tetragonal GeO2, tungsten substitutional on germanium, charge state +1, 1 unpaired electron, free-carrier scattering neglected, defect concentration 1×10²⁰ cm⁻³, directionally averaged | r²SCAN + T-matrix and Boltzmann transport (remark: this method missed its lab check on dopants that give free carriers; the defect's scattering is probably a little low; leaves out scattering by the defect's spin or reorientation) | lattice thermal conductivity at 300 K (free paths limited by boundaries to 20 nm): 13.4 W/(m K) | lattice thermal conductivity at 300 K (free paths limited by boundaries to 100 nm): 22.2 W/(m K) | lattice thermal conductivity at 300 K (free paths limited by boundaries to 1000 nm): 32.3 W/(m K)
ZnTe in F-43m, Si on Te's site, charge -2, no free-carrier scattering | PBEsol (partly with r²SCAN force constants) + T-matrix and Boltzmann transport (remark: the same calculation in r2SCAN missed its lab check on dopants that give free carriers; the defect's scattering is probably a little low; the change in the bonds probably reaches beyond the atoms calculated) | lattice thermal conductivity at 300 K (1e17 defects/cm³): 21.6 W/(m K) | lattice thermal conductivity at 300 K (1e18 defects/cm³): 21.5 W/(m K) | lattice thermal conductivity at 300 K (1e19 defects/cm³): 20.7 W/(m K) | lattice thermal conductivity at 300 K (1e20 defects/cm³): 15.8 W/(m K) | lattice thermal conductivity at 300 K (1e21 defects/cm³): 6.61 W/(m K)
β-Si3N4 in P63/m, S on N's site, 2c (on the threefold axis) N site, charge -1, no free-carrier scattering, 1e20 defects/cm³, averaged over directions | HSE06 (partly with r²SCAN force constants) + T-matrix and Boltzmann transport (remark: the same calculation in r2SCAN missed its lab check on dopants that give free carriers; this method makes the pure crystal's conductivity far too high) | lattice thermal conductivity at 300 K (with only the defect's mass change): 167 W/(m K)
zinc-blende InAs in F-43m, Gd on In's site, neutral, 1e20 defects/cm³ | r²SCAN + T-matrix and Boltzmann transport (remark: this method missed its lab check; the host's gap nearly or wholly closes in this functional) | lattice thermal conductivity at 300 K (with only the defect's mass change): 21.4 W/(m K) | lattice thermal conductivity at 300 K (with only the defect's force-constant change): 13.0 W/(m K)
zincite (ZnO), molybdenum substitutional on zinc, 1 × 10^20 defects per cm^3, each with charge +2 and 2 unpaired electrons, no scattering by free carriers, mean over crystal directions | r²SCAN + T-matrix and Boltzmann transport (remark: this method missed its lab check on dopants that give free carriers; the defect's scattering is probably a little low; leaves out scattering by the defect's spin or reorientation; rough, as an atom is too loosely held to be harmonic; its structure depends on the supercell's size) | lattice thermal conductivity at 300 K (with only the defect's force-constant change): 26.9 W/(m K)
zinc-blende BP in F-43m, F on P's site, charge -1, 1 unpaired electron, F relaxed off the site, no free-carrier scattering | PBEsol (partly with r²SCAN force constants) + T-matrix and Boltzmann transport (remark: the same calculation in r2SCAN missed its lab check on dopants that give free carriers; leaves out scattering by the defect's spin or reorientation; from a small supercell, whose images affect the defect strongly) | lattice thermal conductivity at 300 K (1e17 defects/cm³): 491 W/(m K) | lattice thermal conductivity at 300 K (1e18 defects/cm³): 458 W/(m K) | lattice thermal conductivity at 300 K (1e19 defects/cm³): 322 W/(m K) | lattice thermal conductivity at 300 K (1e20 defects/cm³): 136 W/(m K) | lattice thermal conductivity at 300 K (1e21 defects/cm³): 45.5 W/(m K)
3C-SiC in F-43m, interstitial P, charge +1, no free-carrier scattering | r²SCAN + T-matrix and Boltzmann transport (remark: this method missed its lab check on dopants that give free carriers; the defect's scattering is probably a little low; may not be converged in the phonon mesh) | lattice thermal conductivity at 300 K (1e17 defects/cm³): 502 W/(m K) | lattice thermal conductivity at 300 K (1e18 defects/cm³): 478 W/(m K) | lattice thermal conductivity at 300 K (1e19 defects/cm³): 362 W/(m K) | lattice thermal conductivity at 300 K (1e20 defects/cm³): 185 W/(m K)
wurtzite AlN in P63mc, interstitial As, neutral, 1 unpaired electron, averaged over directions | PBEsol (partly with r²SCAN force constants) + T-matrix and Boltzmann transport (remark: the same calculation in r2SCAN missed its lab check; leaves out scattering by the defect's spin or reorientation; rough, as it's largely extrapolated to long waves) | lattice thermal conductivity at 300 K (1e21 defects/cm³): 25.6 W/(m K)
monoclinic Ga2O3, gold substitutional on gallium, Ga(oct) site, charge state 0, directional average | r²SCAN + T-matrix and Boltzmann transport (remark: this method missed its lab check) | lattice thermal conductivity at 300 K (1e17 defects/cm³): 18.7 W/(m K) | lattice thermal conductivity at 300 K (1e18 defects/cm³): 18.7 W/(m K) | lattice thermal conductivity at 300 K (1e19 defects/cm³): 18.1 W/(m K) | lattice thermal conductivity at 300 K (1e20 defects/cm³): 14.6 W/(m K) | lattice thermal conductivity at 300 K (1e21 defects/cm³): 7.70 W/(m K)
wurtzite GaN, fluorine in an interstitial position, charge state +1, free-carrier scattering neglected, defect concentration 1 × 10²⁰ cm⁻³, directionally averaged | r²SCAN + T-matrix and Boltzmann transport (remark: this method missed its lab check on dopants that give free carriers; the defect's scattering is probably a little low; rough, as an atom is too loosely held to be harmonic; its structure depends on the supercell's size) | lattice thermal conductivity at 300 K (with only the defect's force-constant change, as if it had no mass): 106 W/(m K)
rhombohedral ZnInGaO4 in R3m, strontium substitutional on indium, orientationally averaged, ordered configuration, -1 charge state, without scattering by free carriers | PBEsol (partly with r²SCAN force constants) + T-matrix and Boltzmann transport (remark: the same calculation in r2SCAN missed its lab check on dopants that give free carriers; the defect's scattering is probably a little low; the real, disordered material conducts heat much less well) | lattice thermal conductivity at 300 K (1e17 defects/cm³): 22.7 W/(m K) | lattice thermal conductivity at 300 K (1e18 defects/cm³): 22.7 W/(m K) | lattice thermal conductivity at 300 K (1e19 defects/cm³): 22.6 W/(m K) | lattice thermal conductivity at 300 K (1e20 defects/cm³): 21.3 W/(m K) | lattice thermal conductivity at 300 K (1e21 defects/cm³): 15.8 W/(m K)
c-BN, tungsten in an interstitial position, neutral charge state | PBEsol (partly with r²SCAN force constants) + T-matrix and Boltzmann transport (remark: the same calculation in r2SCAN missed its lab check; from a small supercell, whose images affect the defect strongly) | lattice thermal conductivity at 300 K (1e17 defects/cm³): 854 W/(m K) | lattice thermal conductivity at 300 K (1e18 defects/cm³): 770 W/(m K) | lattice thermal conductivity at 300 K (1e19 defects/cm³): 480 W/(m K) | lattice thermal conductivity at 300 K (1e20 defects/cm³): 149 W/(m K)
diamond (C), iodine at a substitutional site, q = +2, S = 1/2, n_def = 1 × 10²⁰ cm⁻³, no scattering by free electrons or holes | HSE06 (partly with r²SCAN force constants) + T-matrix and Boltzmann transport (remark: the same calculation in r2SCAN missed its lab check on dopants that give free carriers; leaves out scattering by the defect's spin or reorientation; from a small supercell, whose images affect the defect strongly) | lattice thermal conductivity at 300 K (free paths limited by boundaries to 20 nm): 58.4 W/(m K) | lattice thermal conductivity at 300 K (free paths limited by boundaries to 100 nm): 137 W/(m K) | lattice thermal conductivity at 300 K (free paths limited by boundaries to 1000 nm): 213 W/(m K)
zinc-blende GaP, chlorine substitutional on phosphorus, charge q = 0, with off-site relaxation of Cl | HSE06 (partly with r²SCAN force constants) + T-matrix and Boltzmann transport (remark: the same calculation in r2SCAN missed its lab check; rough, as an atom is too loosely held to be harmonic) | lattice thermal conductivity at 300 K (1e17 defects/cm³): 111 W/(m K) | lattice thermal conductivity at 300 K (1e18 defects/cm³): 95.5 W/(m K) | lattice thermal conductivity at 300 K (1e19 defects/cm³): 56.9 W/(m K) | lattice thermal conductivity at 300 K (1e20 defects/cm³): 23.9 W/(m K)
rutile SnO2 in P42/mnm, Al on Sn's site, neutral, 1 unpaired electron, 1e20 defects/cm³, averaged over directions | HSE06 (partly with r²SCAN force constants) + T-matrix and Boltzmann transport (remark: the same calculation in r2SCAN missed its lab check; leaves out scattering by the defect's spin or reorientation) | lattice thermal conductivity at 300 K (with only the defect's mass change): 41.4 W/(m K) | lattice thermal conductivity at 300 K (with only the defect's force-constant change): 32.3 W/(m K)
diamond-cubic Ge in Fd-3m, Ir on Ge's site, charge -1, no free-carrier scattering, 1e20 defects/cm³ | PBEsol (partly with r²SCAN force constants) + T-matrix and Boltzmann transport (remark: the same calculation in r2SCAN missed its lab check on dopants that give free carriers; rough, as its electronic state depends on the k-points; the host's gap nearly or wholly closes in this functional; the force constants are rough; sensitive to a small gap between the defect's levels) | lattice thermal conductivity at 300 K (free paths limited by boundaries to 20 nm): 5.33 W/(m K) | lattice thermal conductivity at 300 K (free paths limited by boundaries to 100 nm): 8.96 W/(m K) | lattice thermal conductivity at 300 K (free paths limited by boundaries to 1000 nm): 11.9 W/(m K)
w-InN, carbon substitutional on nitrogen, charge q = 0, spin moment 1 μB, n_def = 1×10²⁰ cm⁻³, orientationally averaged | r²SCAN + T-matrix and Boltzmann transport (remark: this method missed its lab check; leaves out scattering by the defect's spin or reorientation; rough, as its electronic state depends on the k-points; sensitive to a small gap between the defect's levels) | lattice thermal conductivity at 300 K (free paths limited by boundaries to 20 nm): 10.6 W/(m K) | lattice thermal conductivity at 300 K (free paths limited by boundaries to 100 nm): 23.4 W/(m K) | lattice thermal conductivity at 300 K (free paths limited by boundaries to 1000 nm): 39.7 W/(m K)
cubic ZnSe, gallium substitutional on zinc, charge state +1, free-carrier scattering neglected, defect concentration 1 × 10²⁰ cm⁻³ | PBEsol (partly with r²SCAN force constants) + T-matrix and Boltzmann transport (remark: the same calculation in r2SCAN missed its lab check on dopants that give free carriers; the defect's scattering is probably a little low) | lattice thermal conductivity at 300 K (with only the defect's force-constant change): 17.2 W/(m K)
zinc-blende GeSi in F-43m, W on Ge's site, ordered model, charge -2, no free-carrier scattering, 1e20 defects/cm³ | r²SCAN + T-matrix and Boltzmann transport (remark: this method missed its lab check on dopants that give free carriers; the real, disordered material conducts heat much less well) | lattice thermal conductivity at 300 K (free paths limited by boundaries to 20 nm): 7.36 W/(m K) | lattice thermal conductivity at 300 K (free paths limited by boundaries to 100 nm): 14.5 W/(m K) | lattice thermal conductivity at 300 K (free paths limited by boundaries to 1000 nm): 24.7 W/(m K)
zinc-blende GaAs in F-43m, chlorine in an interstitial position, charge state +1, free-carrier scattering neglected, defect concentration 1 × 10²⁰ cm⁻³ | PBEsol (partly with r²SCAN force constants) + T-matrix and Boltzmann transport (remark: the same calculation in r2SCAN missed its lab check on dopants that give free carriers; the defect's scattering is probably a little low; from a small supercell, whose images affect the defect strongly; rough, as an atom is too loosely held to be harmonic) | lattice thermal conductivity at 300 K (free paths limited by boundaries to 20 nm): 4.69 W/(m K) | lattice thermal conductivity at 300 K (free paths limited by boundaries to 100 nm): 8.48 W/(m K) | lattice thermal conductivity at 300 K (free paths limited by boundaries to 1000 nm): 13.4 W/(m K)
corundum (Al2O3), phosphorus in an interstitial position, charge state -1, free-carrier scattering neglected, defect concentration 1 × 10²⁰ cm⁻³, directionally averaged | HSE06 (partly with r²SCAN force constants) + T-matrix and Boltzmann transport (remark: the same calculation in r2SCAN missed its lab check on dopants that give free carriers; the defect's scattering is probably a little low) | lattice thermal conductivity at 300 K (with only the defect's force-constant change, as if it had no mass): 23.7 W/(m K)
cubic AlSb in F-43m, hydrogen substitutional on antimony, neutral, H relaxed off-center, resembling a vacancy-interstitial pair | r²SCAN + T-matrix and Boltzmann transport (remark: this method missed its lab check; rough, as an atom is too loosely held to be harmonic) | lattice thermal conductivity at 300 K (1e17 defects/cm³): 62.1 W/(m K) | lattice thermal conductivity at 300 K (1e18 defects/cm³): 56.6 W/(m K) | lattice thermal conductivity at 300 K (1e19 defects/cm³): 34.2 W/(m K) | lattice thermal conductivity at 300 K (1e20 defects/cm³): 11.3 W/(m K)
zinc-blende AlAs in F-43m, B on As's site, neutral, 2 unpaired electrons | PBEsol (partly with r²SCAN force constants) + T-matrix and Boltzmann transport (remark: the same calculation in r2SCAN missed its lab check; leaves out scattering by the defect's spin or reorientation; rough, as its electronic state depends on the k-points; sensitive to a small gap between the defect's levels) | lattice thermal conductivity at 300 K (1e17 defects/cm³): 70.3 W/(m K) | lattice thermal conductivity at 300 K (1e18 defects/cm³): 68.3 W/(m K) | lattice thermal conductivity at 300 K (1e19 defects/cm³): 54.9 W/(m K) | lattice thermal conductivity at 300 K (1e20 defects/cm³): 25.5 W/(m K) | lattice thermal conductivity at 300 K (1e21 defects/cm³): 8.47 W/(m K)
monoclinic ZrO2 in P21/c, interstitial Fe, charge +3, 3 unpaired electrons, no free-carrier scattering, averaged over directions | r²SCAN + T-matrix and Boltzmann transport (remark: this method missed its lab check on dopants that give free carriers; the defect's scattering is probably a little low; leaves out scattering by the defect's spin or reorientation; the host's anharmonic force constants fit less well than usual) | lattice thermal conductivity at 300 K (1e17 defects/cm³): 10.8 W/(m K) | lattice thermal conductivity at 300 K (1e18 defects/cm³): 10.7 W/(m K) | lattice thermal conductivity at 300 K (1e19 defects/cm³): 10.5 W/(m K) | lattice thermal conductivity at 300 K (1e20 defects/cm³): 8.72 W/(m K) | lattice thermal conductivity at 300 K (1e21 defects/cm³): 4.67 W/(m K)